First-principles data

At the r2SCAN on HSE06 geometries level, N on O's site next to Si on Hf's site in monoclinic HfO2 (space group P21/c) (charge 0, spin 1/2, on the O site with 4 Hf at a mean 2.20 Å, about C1 symmetry, nucleus: Hf with 6 O at 2.01 to 2.30 Å and 1 N at 2.38 Å, 2.38 Å from the atom with the most spin) (remark: this charge is never the stable one; the isotropic part lacks core polarization) shows a ¹⁷⁷Hf isotropic hyperfine parameter a_iso of -5.00 MHz and a ¹⁷⁷Hf anisotropic hyperfine parameter b (A∥ = a + 2b) of 1.00 MHz.